We ran HSE06, with the vacuum from r2SCAN+rVV10 on the (001) face of LaOI (P4/nmm) and found that its ionisation energy by HSE06 at the most stable face is 6.94 eV and its electron affinity by HSE06 is 2.53 eV. When the (100) face of Sc2O2IBr (C2/m) is calculated with HSE06, with the vacuum from r2SCAN+rVV10, the ionisation energy by HSE06 at the most stable face is 6.98 eV and the electron affinity by HSE06 is 3.22 eV. We ran HSE06, with the vacuum from r2SCAN+rVV10 on the (001) surface of zavaritskite (BiOF) (P4/nmm) and found that its ionisation energy by HSE06 at the most stable face is 7.35 eV and its electron affinity by HSE06 is 2.82 eV. We ran HSE06, with the vacuum from r2SCAN+rVV10 on the (112) face of Mg2GeSe4 (I-4) and found that its ionisation energy by HSE06 at the most stable face is 6.78 eV and its electron affinity by HSE06 is 4.07 eV. We ran HSE06, with the vacuum from r2SCAN+rVV10 on the (100) face of defect chalcopyrite ZnGa2Se4 and found that its ionisation energy by HSE06 at the most stable face is 6.91 eV and its electron affinity by HSE06 is 4.26 eV. We ran HSE06, with the vacuum from r2SCAN+rVV10 on the (100) face of BeGa2Se4 (I-4) and found that its ionisation energy by HSE06 at the most stable face is 6.81 eV and its electron affinity by HSE06 is 3.84 eV. We ran HSE06, with the vacuum from r2SCAN+rVV10 on the (110) face of MgIn2Se4 (Imma) and found that its ionisation energy by HSE06 at the most stable face is 6.28 eV and its electron affinity by HSE06 is 5.14 eV. We ran HSE06, with the vacuum from r2SCAN+rVV10 on the (001) face of LaBi2O4I (P4/mmm) and found that its ionisation energy by HSE06 at the most stable face is 7.21 eV and its electron affinity by HSE06 is 5.12 eV.